Calculated properties

crystal & space group & system & method & remark & result \\
\hline
symmetric [1-100] tilt GB on the (11-21) plane in hcp Zr & - & - & RPBE & not checked against measurements & work of separation into two free surfaces 2.98 J/m^2 \\
amorphous Ga-Zn-O with Ga:Zn = 1:1 & - & O atom (bonded to 2 Ga and 2 Zn; 2.91 Å from the defect) at interstitial H (charge -1; as a hydroxyl; nearest metals Zn at 2.3 Å, Ga at 2.3 Å, Ga at 2.5 Å, Ga at 3.2 Å and Zn at 3.3 Å) & DFT (r2SCAN) & not checked against measurements; a learned potential made the glass; it may ionize in a larger cell; metals trap two of the electrons, and in HSE06 such forms are almost never as stable as charge +1; includes a lasting rearrangement of the glass; without the cell's charged background, about 0.2 eV higher per unit of positive charge; with the core hole its sign may differ & O 1s binding energy shift in the initial-state approximation, relative to the O mean in the pristine film 0.18 eV; O 1s BE shift (initial state only, same atom, defective minus pristine) -0.20 eV \\
thermal ALD of NiSi on Ni/Si-terminated NiSi(111) using NiCl$_2$(tmeda) followed by SiH$_4$ & - & doses: 10 Pa for 2 s then 100 Pa for 10 s, with 5 s purges, tmeda: tetramethylethylenediamine & a mean-field microkinetic model on rev-vdW-DF2 (worse than guessing on published processes) & this model missed its lab check; growth from the precursor alone may be false; the model has no sink for the precursor's carbon, so any that stays limits growth; some by-products' volatility is assumed; self-limited growth, off the film's composition; the amount may depend on the film's assumed reach & net areal density of Ni atoms added per cycle at 300 °C 19 atoms/nm²; net areal density of Si atoms added per cycle at 300 °C 37 atoms/nm²; net areal density of Ni atoms added per cycle at 400 °C 21 atoms/nm²; net areal density of Si atoms added per cycle at 400 °C 42 atoms/nm² \\
copper atom replacing indium in a free-standing InSe monolayer & - & - & hybrid DFT (HSE06) & the defect holds the carrier little better than the perfect sheet does; a charge is only barely stable; such values missed their lab check & (2+/+) thermodynamic transition level above the valence band edge -0.23 eV; (2+/+) thermodynamic transition level below the conduction band edge 2.50 eV; ε(+2/+1) − E$_{vac}$ -6.67 eV \\
nitrogen incorporated in place of oxygen in an amorphous oxide of In, Ga and Zn in the atomic ratio 1:2:1 & - & O site, pre-defect nearest-neighbor distances 1.95 Å (Ga), 1.98 Å (Ga), 2.03 Å (Zn), 2.16 Å (In) & DD-PBE0 & a learned potential made the glass; not checked against measurements, and a related check on crystals missed; a single hole may be bound too weakly; one site in one model & correlation energy U -1.04 eV \\
AlN & - & pair made of the nitrogen self-interstitial and a hydrogen interstitial, charge +1, spin 1/2, about C1 symmetry, nucleus: Al with 4 N at 1.85 to 1.87 Å, 1.85 Å from the atom with the most spin & PBEsol on HSE06 geometries & - & e²qQ/h of ²⁷Al 6.37 MHz; N↑ − N↓ in the atom's Voronoi cell 0.001 electrons \\
GaAs(110) (clean surface) & - & surface As atom (bonded to H and 3 Ga; 0.4 Å below the adsorbate-free surface's top heavy atom) beside reacted HBr (split into Br (on Ga) and H (on As)), surface coverage 0.74 nm⁻² & r2SCAN ΔSCF on r2SCAN+rVV10 geometries & its lab check passed, but had no case like this; its calibration, in a metal, may not carry over; other products may be lower & As 3d5/2 XPS binding energy referred to the vacuum level of the surface before adsorption and calibrated to a single measured peak 46.51 eV \\
the gas-phase reaction [GaH2(NEt2)]2 → 2 GaH2(NEt2) & - & - & ωB97M-V//PBE0-D3(BJ) & not checked against measurements & heat of dissociation at 298 K 196.1 kJ/mol; reaction Gibbs free energy at 298 K and 1 bar 129 kJ/mol; reaction Gibbs free energy at 500 K and 1 bar 84 kJ/mol; reaction Gibbs free energy at 700 K and 1 bar 40 kJ/mol \\
C & Fd-3m, No. 227 & pair made of a substitutional oxygen dopant and a substitutional germanium dopant, charge -2, atom: C with 3 C at 1.45 to 1.54 Å and 1 Ge at 2.21 Å, 2.0 Å from the defect & r2SCAN ΔSCF & such values missed their lab check & C 1s core-level shift relative to the perfect crystal -4.58 eV; initial-state term of ΔE$_B$(C 1s) (defective minus perfect crystal) -4.21 eV; final-state term of the C 1s CLS (referenced to the defect-free bulk) -0.37 eV \\
a-Al$_2$O$_3$ (7.2 OH/nm²) & - & tricarbonyl(trimethylenemethane)ruthenium adsorbed on a full inhibitor layer of acetylacetone (enol) (bound by Hacac + OH* → C5H7O2* + H2O; 3.6 per nm²), 1.11 nm² supercell & optB88-vdW//r2SCAN+rVV10 & not checked against measurements; one patch of a glass that a learned potential made; the slab has a lower form & E$_{ads}$ of the molecule (negative = bound) -0.73 eV \\
BaSn$_3$ & P6$_3$/mmc, No. 194 & r2SCAN lattice parameters and atomic positions & hybrid DFT (HSE06) & - & ρ₀λ product along a (constant mean free path approximation) 49.6 ×10⁻¹⁶ Ω m²; resistivity–mean free path product for transport along c, constant-λ approximation 8.58 ×10⁻¹⁶ Ω m²; ρ$_{0λ}$ from the directionally averaged conductivity in the constant-mean-free-path approximation 19.1 ×10⁻¹⁶ Ω m² \\
amorphous In-Ga-Zn oxide (In:Ga:Zn = 2:1:1) & - & In atom (bonded to 5 O; 3.77 Å from the defect) at interstitial H (charge -1; as H on metal; nearest metals In at 1.8 Å, Ga at 2.6 Å, Zn at 2.7 Å, Zn at 2.7 Å and In at 2.7 Å) & LAK on r2SCAN geometries & such values missed their lab check, which had only other elements; a learned potential made the glass; usually not the lowest form at this charge; includes a lasting rearrangement of the glass & QCC C_Q for In-115 269 MHz \\
Lu$_3$Ni$_6$Si$_2$ & Im-3m, No. 229 & r2SCAN lattice parameters and atomic positions & r2SCAN + Boltzmann transport with a constant relaxation time & this method missed its lab check on Hall coefficients for a constant mean free path & ordinary R$_H$ (295 K, B → 0) -12.0 ×10⁻¹⁰ m³/C \\
D022 Al3Nb(112) / 7.3 O atoms per nm² / D022 Al3Nb(112) junction & - & stack given from the bottom upwards, close-packed rows parallel, two leads in alignment & r2SCAN + Landauer transport & this method missed its lab check on sharp joins of pure metals; an idealized interface; sensitive to the cell, as the crystal has few channels; it has moments that may be an artifact & spin-up channel area-specific resistance 20.6 fΩ m²; AR_↓ 25.4 fΩ m² \\
isolated scandium atom on a free-standing hexagonal BN monolayer with a divacancy & - & TS for passing through the sheet & r2SCAN+rVV10 & - & out-of-plane distance from the centre plane of the sheet 0.00 Å; Q$_B$(Sc) 1.75 e; m$_{Hirshfeld}$(Sc) 0.33 μB; total magnetisation 1 μB; shortest scandium–nitrogen distance 1.93 Å; shortest scandium–boron distance 2.26 Å \\
one N atom replacing one O atom in a-InGaZnO$_4$ cooled at a rate of 270 K ps⁻¹ & - & O site, pre-defect nearest-neighbor distances 1.87 Å (Ga), 1.92 Å (Ga), 2.18 Å (In), 2.22 Å (Zn) & DFT (r2SCAN) & a learned potential made the glass; not checked against measurements, and a related check on crystals missed; a single hole may be bound too weakly; one site in one model; may include the glass's own relaxation & correlation energy U 0.24 eV \\